Computed values

crystal & symmetry & system & method & remark & result \\
\hline
cobalt metal (Co) & Fm-3m, No. 225 & free-standing (111) slab, 3 nm thick,, 15 atomic layers, 300 K, current along [10-1] & DFT (PBEsol) & not checked against measurements & conductance per unit width in the ballistic limit (Fermi energy shifted by -0.2 eV) 46.7 G₀/nm; conductance per unit width in the ballistic limit (Fermi energy shifted by -0.1 eV) 48.6 G₀/nm; conductance per unit width in the ballistic limit (Fermi energy shifted by +0.1 eV) 52.8 G₀/nm; conductance per unit width in the ballistic limit (Fermi energy shifted by +0.2 eV) 55.8 G₀/nm \\
amorphous oxide with a metal composition of In:Ga:Zn = 2:1:2 & - & mean spectrum of 8 random O atoms, defect-free, quenched sample 6, 1 eV broadening, energy scale calibrated to ZnO's measured peak & LAK with a full core hole on r²SCAN geometries & such values missed their lab check; a learned potential made the glass & onset energy of the oxygen K-edge NEXAFS spectrum at the 0.25 Mb level 531.60 eV; centroid energy of the O K-edge absorption spectrum between 528 and 548 eV 538.47 eV; O K-edge NEXAFS peak position (1st of 2) 534.3 eV; absorption peak position E_peak at the O K edge (peak 2 of 2) 538.2 eV \\
In-Zn-O in the amorphous phase (In:Zn at. ratio 2:1) & - & O atom (bonded to 2 In and 2 Zn; to 2 In and 1 Zn without the defect; 2.47 Å from the defect) at interstitial H (charge -1; as H on metal; nearest metals In at 1.9 Å, In at 2.0 Å, Zn at 2.5 Å, Zn at 2.8 Å and In at 3.0 Å) & LAK on r²SCAN geometries & such values missed their lab check; a learned potential made the glass; usually not the lowest form at this charge & ¹⁷O quadrupole coupling constant (C_Q) 2.05 MHz \\
wurtzite gallium mononitride & P6_3mc, No. 186 & (Ga_i–B_Ga) defect complex, charge 0, spin 1/2, about Cs symmetry, nucleus: Ga with 3 N at 1.94 to 1.95 Å and 1 B at 2.00 Å, 2.99 Å from the atom with the most spin & HSE06 hybrid DFT & the isotropic part lacks core polarization & isotropic hyperfine parameter a(⁶⁹Ga) 705 MHz; Ga-69 dipolar hyperfine constant A_dip (A∥ = A_iso + 2A_dip) 46.1 MHz \\
rutile titanium(IV) oxide & - & Os_Ti, net spin 0 μB at charge +4 and 1 μB at charge +3 & HSE06 hybrid DFT & an unsure charge correction; depends on the cell's size; such values missed their lab check & relaxation energy in charge state +4, from the equilibrium geometry of charge state +3 0.82 eV; Huang–Rhys factor S for relaxation in charge state +4 from the geometry of charge state +3 23; effective mode energy in charge state +4, one-dimensional +4/+3 configuration coordinate 28 meV; relaxation energy in charge state +3, from the equilibrium geometry of charge state +4 0.83 eV; Huang–Rhys factor S for relaxation in charge state +3 from the geometry of charge state +4 24; effective mode energy in charge state +3, one-dimensional +4/+3 configuration coordinate 27 meV \\
amorphous oxide with a metal composition of In:Ga:Zn = 4:2:3 & - & In atom (bonded to 6 O; 3.61 Å from the defect) at an O vacancy holding one H (charge -1; as H on metal; the missing O was bonded to 2 In and 1 Ga; nearest metals In at 1.8 Å, In at 1.8 Å, Ga at 2.1 Å, In at 3.1 Å and Ga at 3.2 Å) & r2SCAN meta-GGA & not checked against measurements; a learned potential made the glass; it may ionize in a larger cell; metals trap two of the electrons, and in HSE06 such forms are almost never as stable as charge +1; without the cell's charged background, about 0.2 eV higher per unit of positive charge; with the core hole its sign may differ & initial-state In 1s core-level binding energy shift relative to the In average in the defect-free film 0.19 eV; In 1s binding energy shift without final-state effects, relative to the same atom in the absence of the defect 0.00 eV \\
amorphous oxide with a metal composition of In:Ga:Zn = 2:1:1 & - & O atom (bonded to 1 In, 1 Ga and 2 Zn; 3.58 Å from the defect) at interstitial H (charge +1; as a hydroxyl; nearest metals Zn at 2.5 Å, In at 2.5 Å, Ga at 2.7 Å, In at 2.7 Å and In at 2.9 Å) & LAK on r²SCAN geometries & such values missed their lab check; a learned potential made the glass; includes a lasting rearrangement of the glass; the sign means little, as η is near 1 & ¹⁷O quadrupole coupling constant (C_Q) 3.48 MHz \\
elementary step HCN* → CH* + N* on the Si termination of NbSi2(10-12) at 3.9 nm⁻² Cl precoverage & - & 1.53 nm² cell & RPBE//rev-vdW-DF2 & the barrier may be far too high, as the path may not begin at the reactant's lowest pose; any barrier to entering the layer is left out & energy of the activated complex relative to the reactant in the gas phase -0.37 eV \\
amorphous In-Ga-Zn oxide (In:Ga:Zn = 3:1:1) & - & H atom (neighbours Ga at 1.58 Å (which has 4 O); nearest O at 2.53 and 2.60 Å; H at 1.77 Å) at an O vacancy holding two H (charge +2; as one H on metal and a hydroxyl; the missing O was bonded to 1 In and 2 Ga; nearest metals Ga at 1.9 Å, Ga at 2.2 Å, In at 2.8 Å, In at 3.4 Å and In at 3.5 Å) & LAK on r²SCAN geometries & such values missed their lab check, which had only other elements; a learned potential made the glass & ²H quadrupolar coupling constant (C_Q) 0.075 MHz; EFG tensor asymmetry 0.05 \\
amorphous Si2N2O surface with 1.7 NH2/nm², 3.4 OH/nm² and 3.4 NH/nm² & - & etch step (*N)(*O)2Si(NH2) + HF(g) + HF(g) → (*N)(*O)SiF(NH2) + *OH + HF(g) (HF breaking the Si-O back bond, with a second HF as the proton's relay), at the Si that starts bonded to O at 1.63, O at 1.64, N at 1.71 and N at 1.72 Å, whose 1.63 Å bond breaks, 1.18 nm² cell & r²SCAN+rVV10 & its edge-sharing tetrahedra may be unusually reactive; one patch of a glass that a learned potential made; one site of one small amorphous model; the surface is metastable, as it has a lower form & change in zero-point energy from isolated reactants to isolated products 0.12 eV \\
AgCl(100) & - & reaction Ag(HCOO)* → Ag vacancy + Ag(HCOO)(g) at a top Ag atom (originally bonded to 4 Cl), 1.81 nm² cell & RPBE//r²SCAN+rVV10 & not checked against measurements; the whole slab distorted, so it may not be the real surface & energy change on desorption of the etch product 0.53 eV \\
hafnium(IV) carbide (HfC) & Fm-3m, No. 225 & Pt_C, rich limits set by the pure elements or spontaneous vacancies, ignoring other compounds & RPBE on r²SCAN geometries & not checked against measurements & Pt impurity formation energy in the Hf-rich limit, referenced to bulk Pt 2.64 eV; Pt impurity formation energy in the C-rich limit, referenced to bulk Pt 3.76 eV \\
amorphous oxide with a metal composition of In:Ga:Zn = 5:1:3 & - & O atom (bonded to 1 In and 3 Zn; 3.35 Å from the defect) at interstitial H (charge +1; as a hydroxyl; nearest metals In at 2.5 Å, In at 2.6 Å, Zn at 2.6 Å, In at 2.7 Å and Zn at 2.7 Å) & r2SCAN meta-GGA & not checked against measurements; a learned potential made the glass; without the cell's charged background, about 0.2 eV higher per unit of positive charge; with the core hole its sign may differ & initial-state O 1s core-level binding energy shift relative to the O average in the defect-free film -0.12 eV; O 1s binding energy shift without final-state effects, relative to the same atom in the absence of the defect -0.07 eV \\
bixbyite-structure In2O3(111) carrying 3.4 bridging F per square nanometre after fluorination & - & recoil ejection of InF from the surface, kick along the outward normal to the group InF as a whole with ligands that it shared with its neighbours, which has 3 In-O, 2 In-F and 2 F-In bonds to the surface and whose In lies 1.50 Å below the highest atom, 1.78 nm² cell at 0 K & r2SCAN meta-GGA & on a coarse k-mesh that may miss the band edges & theoretical pre-kick E_gap of the slab 1.75 eV \\
amorphous SiO2 surface with an OH density of 4.1 nm⁻² & - & reaction O-H* + O-SiH2Me* → (O)2SiHMe* + H2 (later ligand exchange; following O-H* + SiH3Me → O-SiH2Me* + H2; the grafted Si is bonded to one O of the surface), 1.45 nm² cell & r²SCAN+rVV10 & one patch of a glass that a learned potential made & formed Si-O bond length in the final state (FS) 1.66 angstrom; formed H-O bond length in the final state (FS) 0.97 angstrom \\
In-site Sn with added F close to the a-HfO2/a-In2O3 interface & - & 3.0 Å into the amorphous In2O3 from interface 1 & HSE06 hybrid DFT & one site in one model; a metastable level; the glass itself may hold the carrier; involves a charge at which the stack's own anions bond to each other; this method missed its lab check & (+2/+1) charge transition level above the VBM of amorphous In2O3 1.37 eV \\
TaI5 adsorbed on Si-terminated TaSi2(10-12) precovered with 6.5 I per nm² & - & 1.53 nm² cell & r²SCAN+rVV10//rev-vdW-DF2 & the same calculation in rev-vdW-DF2 missed its lab check on clean surfaces; the surface itself rearranges; an adsorbed state may be short-lived; it may split as it lands; the search may have missed a lower arrangement of the layer; the clean surface was searched harder than the layer; it binds differently on the clean surface & adsorption energy difference from the bare surface (positive if weaker) 2.10 eV \\
diamond (carbon) & - & (H_i–Be_C) defect complex, charge -1, atom: C with 1 H at 1.12 Å, 3 C at 1.52 to 1.53 Å and 1 Be at 1.87 Å, 1.1 Å from the defect & PBEsol ΔSCF on r²SCAN geometries & such values missed their lab check; one k-point can split like atoms by about 0.3 eV; it made C-H's shift too negative & C 1s binding energy shift with respect to the pristine bulk -1.33 eV \\
Rh(acac)(CO)2 adsorbed on Rh(111) precovered with 7.6 CO per nm² & - & 1.57 nm² cell, acac: acetylacetonate & rev-vdW-DF2 & this method missed its lab check on clean surfaces & energy of adsorption (negative = exothermic) -2.38 eV; adsorption energy difference from the bare surface (positive if weaker) 0.89 eV \\
β-gallium sesquioxide & C2/m, No. 12 & (Li_Ga–C_O) defect complex, charge +2, at a 6-fold site of Ga, 3-fold site of O and a 4-fold site of O, C1 symmetry, local vibrational mode: the 2nd highest of 3, mainly a stretch of O-C & r2SCAN meta-GGA & its lab check passed, but had no case like this; the structure may be metastable in r2SCAN & ν_harm 1282 cm-1; harmonic vibrational wavenumber after ¹²C → ¹³C isotopic substitution of the defect's C 1252 cm-1; ω_harm (¹⁶O→¹⁸O, one O at 1.30 Å from defect C) 1260 cm-1 \\
CH3CH2I adsorbed on Ru(0001) precovered with 4.9 I per nm² & - & 1.02 nm² cell & rev-vdW-DF2 & - & sum of net atomic Bader charges over the adsorbate 0.09 e; ΔWF on adsorption -0.55 eV; top harmonic vibrational frequency of the adsorbed species 3064 cm-1 \\
Ni2Al3 & P-3m1, No. 164 & vacancy-mediated Sn diffusion, starting from Sn on Ni's site and a vacancy of Ni, whose lowest pair has Sn moved to Al's site & r2SCAN meta-GGA & - & local magnetic moment on Sn in the transition state 0 Bohr magnetons; relaxation volume at the saddle point 17.4 Å3; shortest Sn-Ni interatomic distance at the saddle point 2.67 angstrom; shortest Sn-Al interatomic distance at the saddle point 2.77 angstrom \\
fivefold-coordinated site on GaF3(01-12) & - & reaction Ga* + 3 F* + 3 H2O(g) → Ga vacancy + Ga(OH)3(g) + 3 HF(g) at a top Ga atom (originally bonded to 5 F), 2.01 nm² cell & HSE06-D3(BJ)//r²SCAN+rVV10 & r2SCAN+rVV10 missed its lab check on which materials etch & overall reaction energy per removed atom 4.84 eV \\
AlN (wurtzite), Zn content 8.33% and Ti content 8.33% of cation sites & - & (0001) film at +2% biaxial strain, one quasi-random Al40Zn4Ti4N48 cell, uniform polarization reversal through the layered hexagonal structure & DFT-LDA & the same calculation in r2SCAN+rVV10 missed its lab check; real films switch at far lower fields & Ec,int from the path's maximum slope, forward direction 20.1 MV/cm; backward-switching intrinsic Ec, from the steepest gradient of the energy–polarization path 19.6 MV/cm \\
ruthenia (RuO2) & P4_2/mnm, No. 136 & migration of the Cl interstitial, at rest Cl takes a site of O and pushes that atom out, in the slowest direction, within the (001) plane & r²SCAN+rVV10 + harmonic transition-state theory on rescaled r²SCAN geometries and vibrations & not checked against measurements; run without spin, though r2SCAN would give the crystal moments; one saddle of the network is mostly a move of host atoms, with an assumed prefactor; an unconverged hop may be higher; most of the impurity would be trapped at vacancies, so a measured diffusivity would be lower; reaching this path from the most stable site may cost more & common logarithm of the diffusion constant in m² s⁻¹ at 100 °C -19.6; common logarithm of the diffusion constant in m² s⁻¹ at 400 °C -14.3; common logarithm of the diffusion constant in m² s⁻¹ at 800 °C -11.8; Arrhenius activation energy Ea of diffusion at 400 °C 0.88 eV; log10 of the diffusion pre-exponential factor D0 (m²/s) at 400 °C -7.7 \\
amorphous In-Zn oxide (In:Zn = 5:1) & - & In atom (neighbours O at 2.12, 2.14, 2.16, 2.17, 2.19 and 2.28 Å; nearest metal In at 3.13 Å; 2.7 Å from the defect) at interstitial H (charge +1; as a hydroxyl; nearest metals In at 2.6 Å, In at 2.7 Å, In at 2.7 Å, In at 2.8 Å and In at 2.8 Å) & r2SCAN meta-GGA & not checked against measurements; a learned potential made the glass; without the cell's charged background, about 0.2 eV higher per unit of positive charge; with the core hole its sign may differ & initial-state In 1s core-level binding energy shift relative to the In average in the defect-free film -0.37 eV; In 1s binding energy shift without final-state effects, relative to the same atom in the absence of the defect 0.27 eV \\
OH-terminated α-Al2O3(0001) with a bridging OH density of 15.3 nm⁻² & - & ordered monolayer of the aminosilane C15H33NSi (O-H* + R-SiMe2(NMe2) → O-SiMe2R* + HNMe2, R = undec-10-enyl) & BEEF-vdW on rev-vdW-DF2 geometries & not checked against measurements; a small difference, which magnifies errors & ΔE per added molecule (2.04 → 2.56 molecules/nm², ΔE < 0 favorable) -0.8 eV; ΔE per added molecule (2.56 → 3.41 molecules/nm², ΔE < 0 favorable) 4.2 eV \\
gaseous Ti(MeCp)I3 & - & name: triiodo(methylcyclopentadienyl)titanium & G0W0@ωB97X-D3(BJ)//ωB97X-D3(BJ) & not checked against measurements & electron binding energy of occupied level 1, numbered downward from the highest with degenerate levels taken together 8.7 eV; electron binding energy of occupied level 2, numbered downward from the highest with degenerate levels taken together 8.8 eV; electron binding energy of occupied level 3, numbered downward from the highest with degenerate levels taken together 9.9 eV; electron binding energy of occupied level 4, numbered downward from the highest with degenerate levels taken together 10.0 eV; electron binding energy of occupied level 5, numbered downward from the highest with degenerate levels taken together 10.4 eV; electron binding energy of occupied level 6, numbered downward from the highest with degenerate levels taken together 10.5 eV \\
reactant complex of the gas-phase abstraction Al(CH3CH(CH3)O)(CH3)2 + Cl → Al(CH3C(CH3)O)(CH3)2 + HCl & - & doublet & ωB97M-V//ωB97X-D3(BJ) & not checked against measurements & H_rel (298 K, separated reactants as zero) -188.1 kJ/mol \\
Ta4N5 & I4/m, No. 87 & Be_Ta & r2SCAN meta-GGA & not checked against measurements & solution energy of Be relative to bulk Be and bulk Ta 1.17 eV \\
amorphous Ga-Zn oxide (Ga:Zn = 1:1) & - & O atom (bonded to 1 Ga and 2 Zn at 1.85 to 1.89 Å), defect-free, quenched sample 3 & HSE06 on r²SCAN geometries & such values missed their lab check; a learned potential made the glass & ¹⁷O quadrupole coupling constant (C_Q) 3.71 MHz \\
tungsten silicide (WSi2) & I4/mmm, No. 139 & migration of the P interstitial, on the way P takes a site of Si and pushes that atom out, in the fastest direction, along [001] & r²SCAN+rVV10 + harmonic transition-state theory on rescaled r²SCAN geometries and vibrations & not checked against measurements; most of the impurity would be trapped at vacancies, so a measured diffusivity would be lower; reaching this path from the most stable site may cost more & common logarithm of the diffusion constant in m² s⁻¹ at 100 °C -22.8; common logarithm of the diffusion constant in m² s⁻¹ at 400 °C -15.4; common logarithm of the diffusion constant in m² s⁻¹ at 800 °C -11.8; Arrhenius activation energy Ea of diffusion at 400 °C 1.25 eV; log10 of the diffusion pre-exponential factor D0 (m²/s) at 400 °C -6.0 \\